Computed values

At the r²SCAN level, a Zn atom (bonded to 5 O; 2.62 Å from the defect) at interstitial H (charge -1; as a hydroxyl; nearest metals Zn at 2.6 Å, In at 2.7 Å, In at 2.7 Å, Ga at 3.0 Å and Ga at 3.3 Å) in low-density amorphous InGaZnO4 (5.24 g/cm³) (remark: such values missed their lab check; a learned potential made the glass; metals trap two of the electrons, and in HSE06 such forms are almost never as stable as charge +1; includes a lasting rearrangement of the glass) shows a quadrupole coupling C_Q of ⁶⁷Zn of -33.3 MHz and a field-gradient asymmetry η of 0.44.